Simulation summary

formula  space group  method  result
Cu4Zn2SiGeSe5S3  P1  DFT-r2SCAN  orientationally averaged effective hole mass (harmonic average) 0.435 m0; maximum phonon frequency at Γ (simulation cell) 470.9 1/cm; mixing energy relative to Cu$_4$Zn$_2$Si$_2$Se$_5$S$_3$ and Cu$_4$Zn$_2$Ge$_2$Se$_5$S$_3$ in the P1 structure -0.876 meV/atom
Co$_2$NiAl  P4/mmm, no. 123  PBEsol+DMFT  maximum long-time d-shell magnetic moment in the paramagnetic phase 0.833 Bohr magnetons; maximum instantaneous local moment of a d shell 1.581 Bohr magnetons; mass enhancement factor 2.285